crystal  space group  case  theory  D(E) averaged from about 0.2 eV below to about 0.2 eV above EF [states/eV per atom]
(100) AsTiZr surface  I4/mmm  3.7 Å thick film  hybrid DFT (HSE06)  0.977
(100) orthorhombic CaNbO3 surface  -  8.5 Å thick film  DFT (r2SCAN)  0.457